{"compound": "InNa3S3", "space_group": "C2/c", "method": "r²SCAN", "hydrogenic donor binding energy [meV]": 71.8, "effective donor Bohr radius aD [Å]": 11.4, "total (electronic + ionic) dielectric constant ε0 for screening of a point charge": 9.3}
{"compound": "AlSiTe", "space_group": "R-3m", "method": "r²SCAN", "hydrogenic donor binding energy [meV]": 227.0, "effective donor Bohr radius aD [Å]": 3.56, "total (electronic + ionic) dielectric constant ε0 for screening of a point charge": 8.8}
{"compound": "ordered ZnTe0.25Se0.75", "space_group": "Pmm2", "method": "r2SCAN+rVV10", "hydrogenic donor binding energy [meV]": 18.7, "effective donor Bohr radius aD [Å]": 39.6, "total (electronic + ionic) dielectric constant ε0 for screening of a point charge": 9.7}
{"compound": "Ga3AlN4", "space_group": "Pmn21", "method": "r²SCAN", "hydrogenic donor binding energy [meV]": 38.9, "effective donor Bohr radius aD [Å]": 19.7, "total (electronic + ionic) dielectric constant ε0 for screening of a point charge": 9.4}
{"compound": "ordered Mg0.4Zn0.6Se0.2S0.8", "space_group": "I-4m2", "method": "r²SCAN", "hydrogenic donor binding energy [meV]": 55.4, "effective donor Bohr radius aD [Å]": 16.7, "total (electronic + ionic) dielectric constant ε0 for screening of a point charge": 7.8}
{"compound": "B2MgO6Sn", "space_group": "R-3", "method": "r²SCAN", "hydrogenic donor binding energy [meV]": 228.3, "effective donor Bohr radius aD [Å]": 4.1, "total (electronic + ionic) dielectric constant ε0 for screening of a point charge": 8.0}
{"compound": "half-Heusler LiMgSb", "method": "r2SCAN+rVV10", "hydrogenic donor binding energy [meV]": 30.4, "effective donor Bohr radius aD [Å]": 19.1, "total (electronic + ionic) dielectric constant ε0 for screening of a point charge": 12.2}
{"compound": "InMg2N4Sb", "space_group": "Pmn21", "method": "r²SCAN", "hydrogenic donor binding energy [meV]": 28.5, "effective donor Bohr radius aD [Å]": 26.6, "total (electronic + ionic) dielectric constant ε0 for screening of a point charge": 9.5}
{"compound": "Ag2O4SiZn", "space_group": "Pc", "method": "r²SCAN", "hydrogenic donor binding energy [meV]": 67.9, "effective donor Bohr radius aD [Å]": 11.4, "total (electronic + ionic) dielectric constant ε0 for screening of a point charge": 9.4}
{"compound": "tetragonal MoO6Sr2Zn", "method": "r²SCAN", "hydrogenic donor binding energy [meV]": 54.3, "effective donor Bohr radius aD [Å]": 3.9, "total (electronic + ionic) dielectric constant ε0 for screening of a point charge": 34.3}
{"compound": "CdZn2Te3", "space_group": "Cc", "method": "r2SCAN+rVV10", "hydrogenic donor binding energy [meV]": 13.4, "effective donor Bohr radius aD [Å]": 51.1, "total (electronic + ionic) dielectric constant ε0 for screening of a point charge": 10.5}
{"compound": "CaLu2O4", "space_group": "Pnma", "method": "r²SCAN", "hydrogenic donor binding energy [meV]": 30.8, "effective donor Bohr radius aD [Å]": 8.9, "total (electronic + ionic) dielectric constant ε0 for screening of a point charge": 25.6}
{"compound": "Cd4Te3S", "space_group": "Pmm2", "method": "r2SCAN+rVV10", "hydrogenic donor binding energy [meV]": 13.2, "effective donor Bohr radius aD [Å]": 52.1, "total (electronic + ionic) dielectric constant ε0 for screening of a point charge": 10.5}
{"compound": "CdAl2GeN4", "space_group": "Pmn21", "method": "r²SCAN", "hydrogenic donor binding energy [meV]": 44.1, "effective donor Bohr radius aD [Å]": 17.4, "total (electronic + ionic) dielectric constant ε0 for screening of a point charge": 9.4}
{"compound": "AgCdInMgTe4", "space_group": "I-4", "method": "r2SCAN+rVV10", "hydrogenic donor binding energy [meV]": 17.6, "effective donor Bohr radius aD [Å]": 41.3, "total (electronic + ionic) dielectric constant ε0 for screening of a point charge": 9.9}
{"compound": "Li3Sb", "space_group": "Fm-3m", "method": "r2SCAN+rVV10", "hydrogenic donor binding energy [meV]": 12.9, "effective donor Bohr radius aD [Å]": 25.9, "total (electronic + ionic) dielectric constant ε0 for screening of a point charge": 21.2}
{"compound": "Li2In2GeSe6", "space_group": "Cc", "method": "r2SCAN+rVV10", "hydrogenic donor binding energy [meV]": 52.8, "effective donor Bohr radius aD [Å]": 13.9, "total (electronic + ionic) dielectric constant ε0 for screening of a point charge": 9.9}
{"compound": "CdCu2GeS4", "space_group": "Pc", "method": "r²SCAN", "hydrogenic donor binding energy [meV]": 19.4, "effective donor Bohr radius aD [Å]": 35.6, "total (electronic + ionic) dielectric constant ε0 for screening of a point charge": 10.4}
{"compound": "ordered ZnSe0.25S0.75", "space_group": "I-42m", "method": "r2SCAN+rVV10", "hydrogenic donor binding energy [meV]": 35.0, "effective donor Bohr radius aD [Å]": 23.7, "total (electronic + ionic) dielectric constant ε0 for screening of a point charge": 8.6}
{"compound": "AsIn3Se4Zn", "space_group": "P1", "method": "r2SCAN+rVV10", "hydrogenic donor binding energy [meV]": 14.1, "effective donor Bohr radius aD [Å]": 46.8, "total (electronic + ionic) dielectric constant ε0 for screening of a point charge": 10.9}
{"compound": "Ba2Se3Zn", "space_group": "Pnma", "method": "r²SCAN", "hydrogenic donor binding energy [meV]": 73.4, "effective donor Bohr radius aD [Å]": 7.6, "total (electronic + ionic) dielectric constant ε0 for screening of a point charge": 13.0}
{"compound": "Ag2GeS2Te", "space_group": "Imm2", "method": "r2SCAN+rVV10", "hydrogenic donor binding energy [meV]": 10.9, "effective donor Bohr radius aD [Å]": 54.2, "total (electronic + ionic) dielectric constant ε0 for screening of a point charge": 12.1}
{"compound": "Cd3O2S", "space_group": "Cc", "method": "r²SCAN", "hydrogenic donor binding energy [meV]": 9.6, "effective donor Bohr radius aD [Å]": 64.4, "total (electronic + ionic) dielectric constant ε0 for screening of a point charge": 11.7}
{"compound": "GeRb2Te4Zn", "space_group": "I-42m", "method": "r2SCAN+rVV10", "hydrogenic donor binding energy [meV]": 56.7, "effective donor Bohr radius aD [Å]": 13.5, "total (electronic + ionic) dielectric constant ε0 for screening of a point charge": 9.5}